Calculations on chalcopyrite copper aluminium disulphide (+3% uniaxial strain along [001], other dimensions held) with r²SCAN yield a lowest ω_opt(Γ) (< 0 if imaginary) of 83.06 cm-1, a mean high-frequency relative permittivity of 5.979, a polarization-averaged long-wavelength refractive index of 2.445 and a birefringence (ne − no) of 0.009. Measurements on unstrained CuAlS2 (chalcopyrite, I-42d) find a refractive index of 2.4.